Simulation summary

Ir(111) (clean surface), surface Ir atom (bonded to 9 Ir, and to C and 2 Co of the adsorbate; level with the adsorbate-free surface's top heavy atom) beside reacted dicobalt hexacarbonyl tert-butylacetylene (split into C10H9Co2O4 (on Ir), 2 × CO (on Ir) and H (on Ir)), θ = 0.63 nm⁻²
functional: r2SCAN ΔSCF on r2SCAN+rVV10 geometries
remark: its lab check passed, but had no case like this; other products may be lower
Ir 4f7/2 core-level binding energy (CLBE, Fermi-level reference, aligned to one measured peak): 60.85 eV
ΔBE(Ir 4f7/2) vs. the substrate peak: 0.04 eV
Ir 4f7/2 initial-state shift vs. the substrate line: -0.10 eV
core-hole screening contribution to the Ir 4f7/2 BE shift relative to the substrate signal: 0.14 eV